First-principles data

Q: What does PET-OMat, quasi-harmonic to first order, on a structure that the potential relaxed and DFT didn't give for LaRhAlSi₂ [I4mm]?
A: The mean linear thermal expansion at 300 K by a learned potential is 12.1 10⁻⁶/K, the mean linear thermal expansion from 300 to 1000 K by a learned potential is 12.9 10⁻⁶/K, the mean Grüneisen parameter at 300 K by a learned potential is 1.84, the thermal pressure coefficient at 300 K by a learned potential is 3.66 MPa/K, the thermal expansion along a at 300 K by a learned potential is 10.3 10⁻⁶/K and the thermal expansion along b at 300 K by a learned potential is 10.3 10⁻⁶/K.

Task: estimate the a learned potential, quasi-harmonic to first order, on a structure that the potential relaxed and DFT didn't result for Yb2InPb2 [Cmmm].
Answer: mean linear thermal expansion at 300 K by a learned potential 25.8 10⁻⁶/K, mean Grüneisen parameter at 300 K by a learned potential 1.97, thermal pressure coefficient at 300 K by a learned potential 2.97 MPa/K, thermal expansion along a at 300 K by a learned potential 40.9 10⁻⁶/K, thermal expansion along b at 300 K by a learned potential 30.5 10⁻⁶/K and thermal expansion along c at 300 K by a learned potential 6.0 10⁻⁶/K